First-principles data

With r²SCAN+SOC, we obtain for the (100) facet of Ag8Sn3 (space group #12) (9.1 Å thick) a workfunction of 4.26 eV.